First-principles data

1. ScGaAl6N8 (F-43m): revPBE (remark: doubtful: it includes the strain energy of another functional's geometry) enthalpy of mixing ΔH_mix from the P-43m end members GaAl3N4 and ScAl3N4 2.653 meV per atom
2. monoclinic Cu2GeS3(010) (No. 9), film thickness 16.7 Å: DFT-r2SCAN average nearest-neighbour interatomic distance 2.235 Å, geometric slab thickness excluding atomic radii 15.45 Å, shortest nearest-neighbor distance 2.174 Å